According to r²SCAN+rVV10, orthorhombic MoPoTe₂ (Pmm2) has a formation enthalpy of -0.14 eV/atom. According to r2SCAN, Na2Sr2Ti4VSi2O16(PO4) (P1) has a modulus of rigidity (G) of 45 GPa and a Young modulus of 117 GPa. According to an optimally tuned hybrid (PBE-based, with a spin-orbit correction), tetragonal PbSr₃Se₄ (I4/mmm) has a calculated smallest vertical gap minus fundamental gap at the optimally tuned hybrid level of 0.00 eV. According to r²SCAN+rVV10, triclinic Ga₂Hg₃Te₅Br₂ (P1) has a V/N of 33.1 Å3/atom.